{"formula": "In3Mg", "sg": "Pm-3m", "xc": "r2SCAN + Boltzmann transport", "remark": "this method missed its lab check", "electron mean free path at 295 K, as ρλ over the phonon-limited resistivity [nm]": 12.0, "current-weighted electron mean free path at 295 K [nm]": 12.5}
{"formula": "interstitial oxygen near the interface between amorphous Al2O3 and the underlying amorphous InGaZn4O7", "case": "z = 2.5 Å into a-InGaZn4O7 (z = 0 at interface 2), nearest bonded atoms 3 In at q = 0 and 3 In at q = -2", "xc": "DFT (r2SCAN)", "remark": "one site in one model; a metastable level in HSE06; the glass itself may hold the carrier; includes a wider rearrangement of the stack; not converged with the cell's size; the same calculation in HSE06 missed its lab check", "transition level above valence band of amorphous InGaZn4O7 (-1/-2) [eV]": 0.76}
{"formula": "amorphous Al2O3 with 7.2 OH/nm²", "case": "reaction triazole* → triazole at a full inhibitor layer of 1,2,4-triazole (bound by triazole + OH* → C2H2N3* + H2O; 2.7 per nm²), lateral cell area: 1.11 nm²", "xc": "r2SCAN+rVV10", "remark": "this method missed its lab check on layers' densities and losses; one patch of a glass that a learned potential made; the slab has a lower form", "reaction energy (to the adsorbed products) [eV]": 0.49, "reaction energy (to the separated products) [eV]": 1.79, "desorption energy of the gaseous product [eV]": 1.30}
{"formula": "alpha-quartz O2Si", "sg": "P3_221", "case": "O self-interstitial, net magnetization 1 μB (q = +1), 0 μB (q = 0), metastable geometry for q = +1", "xc": "HISS", "mass-weighted displacement ΔQ between the charge states (+1/0) [amu^½ Å]": 2.92, "largest displacement of an atom between the charge states (+1/0) [Å]": 0.35}
{"formula": "beta-Ga2O3", "sg": "C2/m", "case": "interstitial Mg", "xc": "hybrid DFT (HSE06)", "distance from the Mg atom to its nearest neighbour, O (charge +2) [Å]": 1.91}
{"formula": "the gas-phase dissociation ZnH(OEt)⁻ → Zn(OEt)⁻ + H", "xc": "ωB97M-V//ωB97X-D3(BJ)", "remark": "not checked against measurements; the ion is at best metastable", "dissociation energy at 0 K [eV]": 1.68}
{"formula": "gaseous FeCp(SiH3)(CO)2⁻", "case": "doublet, anion of: dicarbonyl(cyclopentadienyl)(silyl)iron", "xc": "ωB97X-D3(BJ)", "shortest Fe-C distance (center to ligand) [Å]": 1.751, "longest Fe-C distance (center to ligand) [Å]": 2.346, "Fe-Si distance [Å]": 2.240, "C-Fe-C angle [degrees]": 98, "smallest C-Fe-Cp angle [degrees]": 125, "largest C-Fe-Cp angle [degrees]": 129}
{"formula": "bare GaN(10-10)", "case": "etch step PF3(g) → F (on 1 Ga) + PF2 (on 1 Ga and 1 N) (PF3 breaking its P-F bond), 0.99 nm² cell", "xc": "rev-vdW-DF2//r2SCAN+rVV10", "remark": "not checked against measurements; the path starts from an adduct; the saddle covers only a later part of the step", "activation barrier (from the adsorbed state) [eV]": 0.04, "transition-state energy (relative to the separated reactants) [eV]": -0.45, "overall barrier (largest rise from any state to a later one) [eV]": 0.04}